Compound; Space group; Theory; Electron work function [eV]
Ru2MnAl(331) surface; Fm-3m; DFT-r2SCAN; 4.47